1. zinc-blende ZnS (F-43m), interstitial P: r2SCAN with HSE06 band edges (remark: a lower state may be missing; a charge may not be stable; the host's gap may be too narrow) transition level above valence band (+2/+1) 0.61 eV, transition level below conduction band (+2/+1) 2.76 eV
2. In-Ga-Zn oxide (amorphous, 1:1:2 metal atomic ratio), In atom (with a share of the trapped electrons; neighbours O at 2.14, 2.20 and 2.21 Å; nearest metal Zn at 2.57 Å; 1.72 Å from the defect) at an O vacancy holding one H (charge -1; as H on metal; the missing O was bonded to 1 In, 1 Ga and 2 Zn; nearest metals In at 1.7 Å, Zn at 2.1 Å, Zn at 2.2 Å, Ga at 2.6 Å and Ga at 3.5 Å): r²SCAN (remark: such values missed their lab check, which had only other elements; a learned potential made the glass; metals trap two of the electrons, and in HSE06 such forms are almost never as stable as charge +1) quadrupole coupling C_Q of ¹¹⁵In -392 MHz, field-gradient asymmetry η 0.60
3. rhenium cluster containing 6 atoms, supported on cobalt(0001), unreacted with the surface: r2SCAN+rVV10 (remark: this method missed its lab check; a larger cell may hold a lower, longer shape) energy of the heaped or upright form less the flat-lying form 0.23 eV
4. amorphous gallium zinc oxide with an atomic Ga:Zn ratio of 1:1, Ga atom (with a share of the trapped electrons; neighbours O at 1.88 and 1.92 Å; H at 1.69 Å; nearest metal Ga at 2.47 Å; 1.09 Å from the defect) at an O vacancy holding one H (charge -1; as H on metal; the missing O was bonded to 2 Ga and 2 Zn; nearest metals Ga at 1.1 Å, Ga at 1.7 Å, Zn at 2.3 Å, Zn at 2.4 Å and Zn at 3.5 Å): HSE06 on r2SCAN geometries (remark: such values missed their lab check; a learned potential made the glass; metals trap two of the electrons) quadrupole coupling C_Q of ⁷¹Ga 14.0 MHz, field-gradient asymmetry η 0.52
5. bare Ru(0001) surface, band of the Ru-C stretch of C bonded to O and Ru (one mode per cell) at the reacting site after the step W(CO)6 → W(CO)5* + CO*, 1.0 nm² cell: r2SCAN+rVV10 (remark: the product may have lower forms) mean length of the stretching bonds 1.883 Å, Cartesian force constant between the bond's two atoms (along the bond) 10.9 eV/Å²
6. GaN, $\mathrm{Re_{Ga}}$, charge +2, spin 1, about C3v symmetry, nucleus: N with 1 Re at 1.92 Å and 3 Ga at 2.02 to 2.04 Å, 1.92 Å from the atom with the most spin, mean of 3 alike: HSE06 isotropic ¹⁴N hyperfine coupling a -1.56 MHz, axial ¹⁴N hyperfine coupling b (A∥ = a + 2b) -1.36 MHz, quadrupole coupling eQVzz/h of ¹⁴N 0.35 MHz, field-gradient asymmetry η 0.88, net spin on the atom (in its Voronoi cell) 0.085 electrons, net s spin on the atom (in its PAW sphere) -0.001 electrons
7. amorphous indium zinc oxide with an atomic In:Zn ratio of 5:1, O atom (bonded to 4 In; 3.43 Å from the defect) at interstitial H (charge +1; as a hydroxyl; nearest metals In at 2.4 Å, In at 2.6 Å, Zn at 2.8 Å, In at 2.8 Å and In at 2.8 Å): r²SCAN (remark: not checked against measurements; a learned potential made the glass; without the cell's charged background, about 0.2 eV higher per unit of positive charge; with the core hole its sign may differ) initial-state O 1s binding-energy shift (relative to its element's mean in the defect-free film) 0.26 eV, initial-state O 1s binding-energy shift (relative to the same atom without the defect) 0.08 eV
8. an antiparallel bilayer of MgCl2 in AbC AcB stacking, sites lettered from the bottom, anions in capitals: rev-vdW-DF2 with spin-orbit coupling (remark: not checked against measurements) valence band maximum relative to the vacuum above (at 0.21 of the way from Γ to K) -8.304 eV, share of the valence band maximum on layer 1 from the bottom 49 %, share of the valence band maximum on layer 2 from the bottom 51 %, conduction band minimum relative to the vacuum above (at Γ) -2.563 eV, share of the conduction band minimum on layer 1 from the bottom 51 %, share of the conduction band minimum on layer 2 from the bottom 49 %
9. rhombohedral perovskite LaAlO$_{3}$, $\mathrm{V_{Al}}$, net spin 1 μB at charge 0 and 0 μB at charge -1: HSE06 (remark: the same atoms are lower as another defect; one charge is never the lowest (negative U)) transition level above valence band (0/-1) 1.16 eV, transition level below conduction band (0/-1) 4.30 eV
10. wurtzite AlN (P63mc), Zr on Al's site next to interstitial H, charge +1, spin 1/2, about Cs symmetry, nucleus: N with 4 Al at 1.89 to 1.90 Å, 2.29 Å from the atom with the most spin: PBEsol on HSE06 geometries (remark: this charge is never the stable one) isotropic ¹⁴N hyperfine coupling a 7.18 MHz, axial ¹⁴N hyperfine coupling b (A∥ = a + 2b) 3.51 MHz, quadrupole coupling eQVzz/h of ¹⁴N -0.09 MHz, net spin on the atom (in its Voronoi cell) 0.067 electrons
11. H$_{3}$PO$_{4}$-mediated hydrolytic Ge–Ge scission of Ge(OH)$_{3}$-GeH$_{3}$, a cluster model for germanium, in water, 3 further explicit waters, etchant at 1 mol/L, associative path: LC-ωPBE-D3(BJ)/SMD//B3LYP-D4 (remark: this method missed its lab check) Gibbs energy of the reactant complex relative to the separated reactants (25 °C) 22.7 kJ/mol, Gibbs energy of the first intermediate relative to the separated reactants (adduct, 25 °C) 52.2 kJ/mol, Gibbs energy of the second transition state relative to the separated reactants (Ge-O forms and H transfer, 25 °C) 104.8 kJ/mol, Gibbs energy of the second intermediate relative to the separated reactants (adduct, 25 °C) 103.3 kJ/mol, Gibbs energy of the third transition state relative to the separated reactants (Ge-O breaks, 25 °C) 127.5 kJ/mol, Gibbs energy of the third intermediate relative to the separated reactants (adduct, 25 °C) 55.7 kJ/mol
12. GaSb (space group F-43m) doped with Mg to 1.1×10²¹ cm⁻³ (6.25% substitution of Ga), periodic array of neutral dopants, at the undoped r2SCAN+rVV10 lattice, no spin-orbit coupling: LAK on r2SCAN geometries (remark: not checked against measurements) Fermi level below the valence band edge 0.357 eV, Fermi level below the conduction band edge 1.164 eV
13. amorphous Sc$_{2}$O$_{3}$ with one added Mo atom, mean over cells' lowest sites: r2SCAN+rVV10 on r2SCAN geometries (remark: not checked against measurements; a learned potential made the glass) transition level above valence band (+6/+5) 1.14 eV, transition level above valence band (+5/+4) 1.74 eV, transition level above valence band (+4/+3) 2.53 eV, transition level above valence band (+3/0) 3.62 eV
14. Si(111) surface with each outermost Si atom capped by one H atom, O atom (in C2H2F3O2; bonded to C, and to Si of the surface) of reacted CF3COOH (turned into C2H2F3O2 (with H from the slab, on Si)), coverage 0.87 per nm²: PBEsol ΔSCF on r2SCAN+rVV10 geometries (remark: not checked against measurements; other products may be lower) core-level O 1s binding-energy shift (relative to O bonded to C in gaseous CF3COOH) -2.60 eV
15. H2O adsorbed on Rh(111) precovered with 1.3 hfac per nm², 1.57 nm² cell, hfac: hexafluoroacetylacetonate: RPBE//rev-vdW-DF2 (remark: the same calculation in rev-vdW-DF2 missed its lab check on clean surfaces) adsorption energy (negative if bound) -0.50 eV
16. grain boundary diffusion of Cl in bcc W along the Σ3(112)[1$\bar{1}$0] symmetric tilt boundary: r²SCAN (remark: this method missed its lab check; metastable, as the host can rebuild around the defect) energy of the Cl interstitial or interstitialcy above the most stable state of Cl there 1.92 eV
17. gaseous NiCpBr: ωB97X-D3(BJ) dipole moment 4.11 D
18. HfN (Fm$\bar{3}$m, no. 225), freestanding 1.35 nm (100) film, 6 atomic layers, 300 K, current along [011]: RPBE on rescaled r2SCAN geometries (remark: not checked against measurements) ballistic conductance per width (Fermi level shifted by -0.2 eV) 15.9 G₀/nm, ballistic conductance per width (Fermi level shifted by -0.1 eV) 15.7 G₀/nm, ballistic conductance per width (Fermi level shifted by +0.1 eV) 16.0 G₀/nm, ballistic conductance per width (Fermi level shifted by +0.2 eV) 16.4 G₀/nm
19. (101)-oriented alpha-cristobalite SiO$_{2}$ with a silanol number of 4.9 OH/nm2 (all single silanols), reaction O-Zr(NEtMe)3* + H → O-Zr(NEtMe)2(NMeCHMe)* + H2 (hydrogen abstraction by a radical; following O-H* + Zr(NEtMe)4 → O-Zr(NEtMe)3* + HNEtMe; the grafted Zr is bonded to one O and one OH of the surface), 1.63 nm² cell: r2SCAN+rVV10 (remark: not checked against measurements; the saddle may be that of another motion) activation barrier (from the adsorbed state) 0.02 eV, transition-state energy (relative to the separated reactants) -0.08 eV, reverse barrier (from the adsorbed products) 0.77 eV, overall barrier (largest rise from any state to a later one, desorption included) 0.03 eV
20. o-HfO$_{2}$ (Pca2$_{1}$, no. 29), $\mathrm{Y_{Hf}}$, charge +1, spin 1, about C1 symmetry, nucleus: O with 3 Hf at 2.13 to 2.27 Å and 1 O at 2.33 Å, with the most spin: HSE06 (remark: a lower, rearranged state exists; the defect's images may have set the spin's place; the electron may be partly the host's own) principal ¹⁷O hyperfine value (smallest in size) 16.9 MHz, principal ¹⁷O hyperfine value (middle in size) 19.1 MHz, principal ¹⁷O hyperfine value (largest in size) -118 MHz, core-polarization part of the isotropic ¹⁷O hyperfine coupling 39.6 MHz
21. w-ZnO with Li at 4.17% of the metal sites and charge-balancing vacancies at 2.08% of the O sites, stress-free, one quasi-random Zn46Li2O47 cell, single domain: LDA (remark: the same calculation in r2SCAN+rVV10 missed its lab check) piezoelectric constant d33 12.5 pm/V, piezoelectric constant d31 -6.3 pm/V, piezoelectric constant d15 -14.6 pm/V, piezoelectric constant d33,f of a clamped film (along c) 5.90 pm/V
22. transition state of the gas-phase abstraction Cu(P(CH3)3)Cp + O → Cu(P(CH2)(CH3)2)Cp + OH, triplet path: ωB97X-D3(BJ) C-H distance (breaking bond) 1.36 Å, C-H Mayer bond order (breaking bond) 0.49, O-H distance (forming bond) 1.17 Å, O-H Mayer bond order (forming bond) 0.50
23. bilayer of GaSe-type GaInS2 (S-In-Ga-S from the bottom) on GaSe with its upper layer shifted 5/6 of the cell's long diagonal from AbbA AbbA stacking, sites lettered from the bottom, anions in capitals, strained to a common lattice, AbbA BccB is at 1/3: r2SCAN+rVV10 (remark: not checked against measurements) energy relative to AbbA BccB stacking 41.22 meV per unit cell, interlayer spacing between the facing atomic planes 3.559 Å, electrostatic potential step (vacuum above minus below) 336.4 mV
24. Si$_{40}$O$_{70}$ model of amorphous SiOₓ with x = 1.75, reaction Si-Si + HCl → Si-Cl + H-Si of one molecule with one Si-Si bond, at one 2.38 Å bond picked as typical, with the attacked Si bonded to 3 O and 1 Si, and the leaving Si to 3 O and 1 Si at angles of 107°, 108° and 118° to the bond: r2SCAN on r2SCAN+rVV10 geometries (remark: not checked against measurements; the glass is a bond-switching model) energy of the molecule beside the bond before it reacts (relative to the free gas and the empty glass) 0.19 eV
25. the third transition state in the aqueous cleavage of the Si-N bond of SiF2-NH in the ring SiF2NH(SiH2NH)2 (a cluster model of silicon nitride) by water (helped by H3PO4), 3 further explicit waters, etchant at 1 mol/L, associative path; at this point: Si-O forms: ωB97M-V/SMD//B3LYP-D4 Si-N Wiberg bond order (bond to the leaving group) 0.72, intrinsic atomic orbital charge on the central Si 1.90 e, intrinsic atomic orbital charge on the leaving N -1.19 e, Si-O Wiberg bond order (forming bond) 0.06
26. bare (111) surface of cubic bixbyite Y$_{2}$O$_{3}$, etch step *Y + *OH + HF(g) → *Y-F + H2O(g) (HF turning OH into H2O; once the site has reacted with 1 HF), 1.94 nm² cell: transition-state theory on RPBE//r2SCAN+rVV10 (remark: not checked against measurements; a higher saddle may lie on the way; the barrier may be largely the molecule's release from another site) log10 of the rate of crossing the barrier in s⁻¹ (from the gas at 1 Torr, per free site, 600 °C) 1.1, log10 of the rate constant of crossing the barrier in s⁻¹ (from the adsorbed state, 25 °C) -4.5, log10 of the rate constant of crossing the barrier in s⁻¹ (from the adsorbed state, 250 °C) 3.1, log10 of the rate constant of crossing the barrier in s⁻¹ (from the adsorbed state, 600 °C) 7.1
27. formation of solid TiSi$_{2}$ from gaseous Ti(N(CH$_{3}$)$_{2}$)4 and 2 SiH$_{4}$ with 4 HCN, 6 H$_{2}$ and 4 CH$_{4}$ as gaseous by-products: r2SCAN+rVV10//rev-vdW-DF2 (remark: this method missed its lab check, putting depositions too far uphill) electronic reaction energy 5.63 eV, reaction free energy with each gas at 1 bar (200 °C) -2.42 eV, reaction free energy with each gas at 1 bar (300 °C) -3.86 eV, reaction free energy with each gas at 1 bar (400 °C) -5.31 eV
28. WBr5(ads) on Si-terminated t-WSi2(112) (I precoverage = 5.6 nm⁻²), 1.24 nm² cell: rev-vdW-DF2 (remark: the surface itself rearranges; the layer has a lower arrangement that the search missed; may include a further rebuilding of the surface) net Bader charge on the adsorbate -0.10 e, work function change on adsorption 0.17 eV, highest harmonic wavenumber of the adsorbate 274 cm-1
29. pristine Pt(111), C atom (in CH3; bonded to 3 H, and to Pt of the surface) of reacted SiMe3(NHSiMe3) (split into C5H16NSi2 (on Pt) and CH3 (on Pt)), coverage 0.94 per nm²: PBEsol ΔSCF on r2SCAN+rVV10 geometries (remark: not checked against measurements; other products may be lower) core-level C 1s binding-energy shift (relative to C bonded to 3 H and Si in gaseous SiMe3(NHSiMe3), after adding the adsorbate-free surface's work function) -0.49 eV
30. In-Ga-Zn oxide (amorphous, 1:1:4 metal atomic ratio), Zn atom (bonded to 5 O; 3.92 Å from the defect) at an O vacancy holding one H (charge +1; as H on metal; the missing O was bonded to 1 Ga and 2 Zn; nearest metals Ga at 1.8 Å, Zn at 2.1 Å, Zn at 2.8 Å, Zn at 3.2 Å and Zn at 3.3 Å): HSE06 on r2SCAN geometries (remark: such values missed their lab check; a learned potential made the glass) quadrupole coupling C_Q of ⁶⁷Zn -29.3 MHz
31. perovskite SrZrO$_{3}$ with 1 Sr replaced by La and 1 O by N in a supercell of 8 formula units, lowest arrangement found, stress-free, space group Pm, pseudocubic axes a ≤ b ≤ c: PBEsol on r2SCAN+rVV10 geometries (remark: this method missed its lab check) optical permittivity along a 4.87, optical permittivity along b 4.85, optical permittivity along c 4.98
32. hydroxylated α-Al2O3(0001), with 15.3 bridging OH per nm², C atom (in C4H13AlN; bonded to 3 H and N; one of 2 alike) of the adsorbed product of the step O-H* + AlH3(NEtMe2) → O-AlH2(NEtMe2)* + H2, coverage 0.73 per nm²: r2SCAN ΔSCF on r2SCAN+rVV10 geometries (remark: its lab check passed, but had no case like this; the product may have lower forms) core-level C 1s binding energy (from the vacuum level of the adsorbate-free surface, calibrated to one measured line) 290.18 eV